Simulation summary

r²SCAN gives F4PdZn in I4_1md, #109 an average volume per atom of 12.8 Å^3/atom.
r²SCAN predicts that B2S4Zn in I-4, #82 has a total magnetic moment per atom of 0.00 Bohr magnetons per atom.
r²SCAN+U gives double perovskite Ca2FeO6W an average volume per atom of 11.8 Å^3/atom.
r²SCAN predicts that Dy2KNiO5 in Pnma, #62 has a formation enthalpy of -2.73 eV per atom.
r²SCAN gives In2Os8P in P4/mmm, #123 a compression modulus of 267 GPa.
r²SCAN+D4 predicts that P14S6 in P1 has a formation enthalpy of -0.08 eV per atom.
r²SCAN+rVV10 gives CoMn3O8Tl in P-3m1, #164 a largest local moment of 2.53 Bohr magnetons, a spontaneous magnetization of 0.00 T and a min(E_non-FM) − EFM of -6 meV per magnetic atom.
r²SCAN+rVV10 predicts that Ba3Cl3P in Pm-3m, #221 has a total magnetic moment per atom of 0.00 Bohr magnetons per atom.
PBE gives HgAl2Te4 in I-4 an average volume per atom of 33.7 Å^3/atom.
r²SCAN+rVV10 predicts that MnOF2·2H2O in C2/m, #12 has an average volume per atom of 8.5 Å^3/atom.
r²SCAN gives Li3S4ScZn in Pm, #6 a crystallographic density Dx of 2.65 g cm⁻³, a signed distance to the hull of all other phases (positive above) of 71 meV per atom and a cohesive energy per atom of 4.00 eV per atom.
r²SCAN predicts that KNp2O6 in P4/mmm, #123 has an average volume per atom of 16.4 Å^3/atom.